DFT results

Within DFT (PBEsol), wurtzite CdSe in P63mc (+1% uniaxial strain along [0001]) is found to have a lowest optical-branch frequency at the BZ center (negative for an imaginary mode) of 33.72 cm-1.
Within DFT (PBEsol), WCdMgGeO6 in R3, #146 is found to have an E_f of -1.9 eV atom⁻¹.